{"formula": "α-quartz SiO2(10-10) surface with 7.6 vicinal silanols/nm²", "case": "band of the Si-O stretch of O bonded to Hf and Si (mixed with the bend of OH bonded to Hf and Si; one mode per cell) at the reacting site after the step O-H* + HfCl4 → O-HfCl3* + HCl, cell area 1.3 nm²", "xc": "rev-vdW-DF2", "remark": "not checked against measurements; the product may have lower forms", "out-of-plane IR intensity per cell [km/mol]": 140}
{"formula": "clean (2 × 1) Ge(001) surface", "case": "band of the wag of AsH2 bonded to Ge (one mode per cell) at the reacting site after the step AsH3(g) → AsH2* + H* (at the two atoms of one dimer (bare Ge and bare Ge)), cell area 2.6 nm²", "xc": "GGA-PBEsol", "remark": "not checked against measurements; the product may have lower forms", "out-of-plane IR intensity per cell [km/mol]": 3.0}
{"formula": "hydroxylated m-HfO2(-111) surface (OH coverage: 2.3 nm⁻² terminal, 2.3 nm⁻² bridging)", "case": "band of the symmetric C-H stretch of CH3 bonded to C (one mode per cell) at the reacting site after the step O-H* + Ru(EtCp)(dmpd) → O-Ru(EtCp)* + Hdmpd (dmpd = 2,4-dimethylpentadienyl), cell area 1.3 nm²", "xc": "r2SCAN+rVV10", "remark": "not checked against measurements; the product may have lower forms", "out-of-plane IR intensity per cell [km/mol]": 0.0}
{"formula": "amorphous InGaZnO4 with a surface OH density of 6.9 nm⁻²", "case": "band of the twist of SiH2 bonded to two O (mixed with the bend of OH bonded to two Zn; one mode per cell) at the reacting site after the step O-H* + O-SiH2(NHtBu)* → (O)2SiH2* + tBuNH2 (earlier: SiH2(NHtBu)2 binds at O-H and loses NHtBu as tBuNH2), cell area 1.2 nm²", "xc": "rev-vdW-DF2", "remark": "not checked against measurements; one small patch, and a learned potential made the glass; the product may have lower forms", "out-of-plane IR intensity per cell [km/mol]": 0.2}